We ran r²SCAN on an O atom (bonded to 2 Ga and 1 Zn; 2.55 Å from the defect) at an O vacancy (charge 0; the missing O was bonded to 2 Ga and 1 Zn; nearest metals Ga at 1.5 Å, Ga at 1.5 Å, Zn at 2.3 Å, Ga at 2.9 Å and Ga at 3.3 Å) in amorphous gallium-zinc oxide (2:1 Ga:Zn) (remark: not checked against measurements; a learned potential made the glass; with the core hole its sign may differ) and found that its O 1s binding energy shift in the initial-state approximation, relative to the O mean in the pristine film is -0.06 eV and its ΔE$_B$(O 1s, initial state) with respect to the same site in the defect-free cell is 0.01 eV.
When an O atom (bonded to 1 Ga and 3 Zn; 3.80 Å from the defect) at an O vacancy (charge +2; the missing O was bonded to 1 Ga and 2 Zn; nearest metals Zn at 2.2 Å, Zn at 2.3 Å, Ga at 2.7 Å, Ga at 3.1 Å and Zn at 3.3 Å) in amorphous gallium-zinc oxide (1:5 Ga:Zn) is calculated with r²SCAN (remark: not checked against measurements; a learned potential made the glass; includes a lasting rearrangement of the glass; without the cell's charged background, about 0.2 eV higher per unit of positive charge; with the core hole its sign may differ), the O 1s binding energy shift in the initial-state approximation, relative to the O mean in the pristine film is 0.25 eV and the ΔE$_B$(O 1s, initial state) with respect to the same site in the defect-free cell is -0.07 eV.
When an O atom (bonded to 2 In and 1 Ga; 3.06 Å from the defect) at an O vacancy with one H 3.7 Å away (charge -1; as H on metal; the missing O was bonded to 1 In and 2 Ga; the metals nearest to the vacant site are In at 1.5 Å, In at 2.0 Å, In at 2.4 Å, In at 3.3 Å and Ga at 3.3 Å) in amorphous indium-gallium oxide (1:1 In:Ga) is calculated with r²SCAN (remark: not checked against measurements; a learned potential made the glass; it may ionize in a larger cell; metals trap two of the electrons, and in HSE06 such forms are almost never as stable as charge +1; without the cell's charged background, about 0.2 eV higher per unit of positive charge; with the core hole its sign may differ), the O 1s binding energy shift in the initial-state approximation, relative to the O mean in the pristine film is -0.25 eV and the ΔE$_B$(O 1s, initial state) with respect to the same site in the defect-free cell is -0.12 eV.
We ran r²SCAN on an O atom (bonded to 3 In and 1 Zn; 2.25 Å from the defect) at interstitial H (charge -1; as H on metal; nearest metals In at 1.7 Å, Zn at 1.8 Å, In at 2.1 Å, In at 3.3 Å and In at 3.4 Å) in amorphous indium-zinc oxide (2:1 In:Zn) (remark: not checked against measurements; a learned potential made the glass; usually not the lowest form at this charge; without the cell's charged background, about 0.2 eV higher per unit of positive charge; with the core hole its sign may differ) and found that its O 1s binding energy shift in the initial-state approximation, relative to the O mean in the pristine film is -0.27 eV and its ΔE$_B$(O 1s, initial state) with respect to the same site in the defect-free cell is -0.24 eV.